Calculated properties

According to DFT (PBEsol), Ta5W in C2/m, no. 12 has a volume of 17.3 Å³ per atom. At the DFT (r2SCAN) level, DyIr6B4 in Pmmm, no. 47 shows a volume of 14.2 Å³ per atom.